First-principles data

clean Ge(001)-2×1 with −3.0% in-plane biaxial strain, reaction AsH3(g) → AsH2* + H* (dissociative adsorption) at the two atoms of one dimer (bare Ge and bare Ge), surface supercell of 2.41 nm²
functional: RPBE//r2SCAN+rVV10
remark: r2SCAN+rVV10 missed its lab check on barriers
surface reaction barrier from the adsorbed reactant, E_act: 0.76 eV
apparent barrier referenced to separated reactants: 0.59 eV
reverse activation barrier E_a(rev): 1.52 eV

LiNbO3-type TaLiO3, Cl interstitial (Cl_i)
functional: r2SCAN
remark: a lower state may be missing; the spin is unsure; the guest may have taken a host atom's site
number of unpaired electrons in the +3 charge state: 0.0
number of unpaired electrons in the +2 charge state: 1
number of unpaired electrons in the +1 charge state: 0.0
μ_Cl in the PAW sphere at defect charge state q = +2: 0.38 Bohr magnetons

reaction P2* → 2 P* on Al-terminated γ-TiAl(110)
functional: harmonic transition-state theory on r2SCAN+rVV10//rev-vdW-DF2
remark: the same calculation in rev-vdW-DF2 missed its lab check on barriers; the slab's lower magnetic state isn't used
log₁₀ of the forward rate constant k_f (s⁻¹) at 200 °C: 7.8
log₁₀ of the forward rate constant k_f (s⁻¹) at 300 °C: 8.8
log₁₀ of the forward rate constant k_f (s⁻¹) at 400 °C: 9.4
300 °C reverse rate constant per site at unit coverages, log10(k/s⁻¹): 9.2

fcc Rh(111) / 4 atomic planes of fcc Al(111) / fcc Rh(111) junction, stacked bottom to top, max. strain 3.2%, parallel close-packed directions, aligned electrodes
functional: r2SCAN + Landauer transport
remark: this method missed its lab check on sharp joins of pure metals; an idealized interface; it has moments that may be an artifact
ASR (area-specific resistance): 0.937 fΩ m²
electron reflection coefficient R (mean): 67.2 %
specific Landauer conductance (per unit area): 0.7169 ×10¹⁵ S/m²

bixbyite In2O3, Zn–vacancy defect pair (Zn_In–V_O), +1 charge state, on the indium site with 6 oxygen neighbors between 2.13 and 2.23 Å
functional: r2SCAN
net Bader charge of one oxygen atom located 2.0 Å from the centre of the defect: -1.27 e
net Bader charge of one oxygen atom located 2.1 Å from the centre of the defect: -1.29 e
net Bader charge of one oxygen atom located 2.5 Å from the centre of the defect: -1.28 e
net Bader charge of one oxygen atom located 2.7 Å from the centre of the defect: -1.28 e
net Bader charge of one indium atom located 2.8 Å from the centre of the defect: 1.87 e
net Bader charge of one oxygen atom located 3.2 Å from the centre of the defect: -1.28 e

a-InGaZnO4 (cooling rate 3 K/ps), In atom (with a share of the trapped electrons; neighbours O at 2.08, 2.26, 2.27 and 2.49 Å; nearest metal Ga at 2.61 Å; 1.78 Å from the defect) at an O vacancy (charge 0; the missing O was bonded to 1 In, 1 Ga and 1 Zn; nearest metals Ga at 1.5 Å, Zn at 1.8 Å, In at 1.8 Å, In at 3.4 Å and Zn at 3.4 Å)
functional: LAK ΔSCF on r2SCAN geometries
remark: not checked against measurements; a learned potential made the glass
ΔBE(In 3d) relative to the In mean in the defect-free film: -0.16 eV

bare cubic TaN(100), distorted, reaction MoO2Cl2 → MoOCl2* + O*, supercell area of 1.54 nm²
functional: optB88-vdW//r2SCAN+rVV10
remark: r2SCAN+rVV10 missed its lab check on barriers; a higher saddle may lie on the way; its electronic state is in doubt; other bonds change too; the ideal slab's distortion is peculiar to this cell; the saddle may be that of another motion
E_TS − E_IS, with the adsorbed state as initial state (IS): 1.17 eV
transition-state energy referenced to the reactants at infinite separation: -4.81 eV

amorphous mixed oxide of indium, gallium and zinc in the atomic proportions 1:1:2, Zn atom (bonded to 4 O; 3.91 Å from the defect) at an O vacancy holding one H (charge +1; as H on metal; the missing O was bonded to 1 In, 1 Ga and 2 Zn; nearest metals Zn at 1.9 Å, Ga at 1.9 Å, In at 2.2 Å, Zn at 2.4 Å and In at 3.4 Å)
functional: LAK on r2SCAN geometries
remark: such values missed their lab check; a learned potential made the glass
⁶⁷Zn quadrupolar coupling constant C_Q: 17.7 MHz